When Cu4Si2SeSTe4 (Cm) is calculated with DFT-r2SCAN, the ⟨d⟩ from the Si site to its 4 NNs is 2.460 Å.

When the strontium manganese nickel silicide SrMnNiSi$_{2}$ (C2) is calculated with DFT-PBEsol, the ⟨d⟩ from the Si site to its 4 NNs is 2.310 Å.